Calculated properties

When a NaCd4As3(11-20) slab (space group R-3m, rhombohedral) (4.4 Å thin film) is calculated with PET-OMAD-S (machine-learned potential), the surface energy is 0.49 J m-2. When a SrPdTe(11-20) slab (space group P-6m2, hexagonal) (6.9 Å thin film) is calculated with r²SCAN+SOC, the E_vac − E_VBM is 3.99 eV. We ran PBEsol on an In3Sb2(10-10) slab (space group P-3m1, trigonal) (8.5 Å thin film) and found that its work function φ is 4.27 eV. When SnPbGe6Se6Te2 (space group Pm, monoclinic) is calculated with PBEsol, the V/N is 24.3 Å³ per atom.